Formula  Space group  Case  Method  Remark  Result
Ba2CuO3  Immm  Pt substituting for Cu, 1 in 5  r2SCAN+SOC  -  electronic density of states near the Fermi level (within about 0.4 eV) 0.142 states/eV per atom
ScTi2Ru3  #123  Pt substitutional on Ru (next to 6 Ru and 8 Ti), substitution level 1/12  DFT-HSE06  -  electronic density of states near the Fermi level (within about 0.4 eV) 0.196 states/eV per atom
Mg3HfZr12  #123  -  OFR2  -  electronic density of states near the Fermi level (within about 0.4 eV) 1.129 states/eV per atom
NbVF6  #225  neutral Nb vacancy defect, 32-atom host supercell  DFT-PBEsol  not the ground state  electronic density of states near the Fermi level (within about 0.4 eV) 0.648 states/eV per atom; spin polarisation near the Fermi level 17.55 %; total magnetic moment per cell 7.168 μB; largest local magnetic moment (spin contribution) 2.025 μB
Mg3Ga  Pmmn  -  OFR2  doubtful  electronic density of states near the Fermi level (within about 0.4 eV) 0.389 states/eV per atom
Sr2RhPt3Si4  #115  Eu substitutional on Sr, substitution level 1/8  DFT-HSE06  -  electronic density of states near the Fermi level (within about 0.4 eV) 0.358 states/eV per atom; spin polarisation near the Fermi level 2.21 %; total magnetic moment per cell 7.107 μB; largest local magnetic moment (spin contribution) 6.901 μB
TiSnTaS6  #8  -  HSE06+D3(BJ)  -  electronic density of states near the Fermi level (within about 0.4 eV) 0.242 states/eV per atom
CuRu4Ni3  #10  -  DFT (LDA)  -  electronic density of states near the Fermi level (within about 0.4 eV) 1.328 states/eV per atom
MgV4O10  #38  -  LAK  -  electronic density of states near the Fermi level (within about 0.4 eV) 0.190 states/eV per atom; spin polarisation near the Fermi level 89.56 %; largest local magnetic moment (spin contribution) 0.902 μB
TaSi2  #151  Al substitutional on Ta, substitution level 1/9  TASK  doubtful: the average over energy may be far from the value at the Fermi level itself, and can even change the other way  electronic density of states near the Fermi level (within about 0.4 eV) 0.243 states/eV per atom
ZrGa2-type TiAl2  -  -  optPBE-vdW  -  electronic density of states near the Fermi level (within about 0.4 eV) 0.490 states/eV per atom
NbCo2Te3  #11  neutral Co interstitial, 24-atom host supercell  DFT-HSE06  -  electronic density of states near the Fermi level (within about 0.4 eV) 0.164 states/eV per atom; spin polarisation near the Fermi level -22.38 %; total magnetic moment per cell 12.64 μB; largest local magnetic moment (spin contribution) 1.992 μB
HfZrAg  #129  -  r2SCAN+SOC  -  electronic density of states near the Fermi level (within about 0.4 eV) 0.885 states/eV per atom
HfMnPd6  #194  Fe substitutional on Mn, substitution level 1/4  DFT-r2SCAN  -  electronic density of states near the Fermi level (within about 0.4 eV) 0.616 states/eV per atom; spin polarisation near the Fermi level 2.65 %; total magnetic moment per cell 16.22 μB; largest local magnetic moment (spin contribution) 4.294 μB
Ca2IrAgC  #123  neutral C vacancy defect, 30-atom host supercell  r2SCAN+SOC  -  electronic density of states near the Fermi level (within about 0.4 eV) 0.406 states/eV per atom
WP2  #12  Cl substitutional on P (8-fold site), 8.33% Cl-doped  rev-vdW-DF2  -  electronic density of states near the Fermi level (within about 0.4 eV) 0.343 states/eV per atom
LiNiH3  #166  -  DFT-HSE06  -  electronic density of states near the Fermi level (within about 0.4 eV) 0.112 states/eV per atom
Ta2Mo3C2N3  #156  Cr substitutional on Mo (site 1 of 3), substitution level 1/12  DFT-PBEsol  -  electronic density of states near the Fermi level (within about 0.4 eV) 0.246 states/eV per atom
MoP  #156  Au substitutional on Mo, substitution level 1/18  AM05  -  electronic density of states near the Fermi level (within about 0.4 eV) 0.389 states/eV per atom
Ti5Ge3  Fmmm  neutral Ti vacancy (11-fold site), 32-atom cell  DFT-HSE06  -  electronic density of states near the Fermi level (within about 0.4 eV) 0.712 states/eV per atom
Cu7Al  #225  Ga substitutional on Al, substitution level 1/4  DFT (LDA)  -  electronic density of states near the Fermi level (within about 0.4 eV) 0.286 states/eV per atom
Sc4AgCu2Ga  R-3m  Li substituting for Ag, 1 in 4  DFT-PBEsol  -  electronic density of states near the Fermi level (within about 0.4 eV) 0.874 states/eV per atom
TaSe2  P-6m2  La substituting for Ta (site 2 of 3), 1 in 16  rev-vdW-DF2  doubtful: the cells may differ in a second way, such as a distortion that only some of them made, so their differences needn't come from the stated change  electronic density of states near the Fermi level (within about 0.4 eV) 0.614 states/eV per atom
BaPd2P4  #139  -  HISS+SOC  -  electronic density of states near the Fermi level (within about 0.4 eV) 0.138 states/eV per atom
In3GaP2Sb2  Pm  -  DFT-HSE06  -  electronic density of states near the Fermi level (within about 0.4 eV) 0.053 states/eV per atom
RhPd3Te6  R3  Cl substituting for Te (site 2 of 2), 1 in 18  MS-PBEl  -  electronic density of states near the Fermi level (within about 0.4 eV) 0.499 states/eV per atom
ZrNb3CN3  #156  O substitutional on N (site 1 of 3), substitution level 1/12  DFT-PBEsol  -  electronic density of states near the Fermi level (within about 0.4 eV) 0.364 states/eV per atom
MgScPd6  #123  neutral antisite Sc on the Mg sublattice, 32-atom host supercell  AM05  -  electronic density of states near the Fermi level (within about 0.4 eV) 0.801 states/eV per atom
Ti2In5  #127  Hf substitutional on Ti, substitution level 1/8  DFT-HSE06  -  electronic density of states near the Fermi level (within about 0.4 eV) 0.486 states/eV per atom
La3YSb4  #65  Zr substitutional on Y, substitution level 1/4  DFT-PBEsol  -  electronic density of states near the Fermi level (within about 0.4 eV) 0.220 states/eV per atom
FeAg3F7  Cmmm  -  DFT-PBEsol  not the ground state  electronic density of states near the Fermi level (within about 0.4 eV) 0.530 states/eV per atom; spin polarisation near the Fermi level 37.84 %; largest local magnetic moment (spin contribution) 3.808 μB
PdIn  P6/mmm  -  DFT-r2SCAN  -  electronic density of states near the Fermi level (within about 0.4 eV) 0.384 states/eV per atom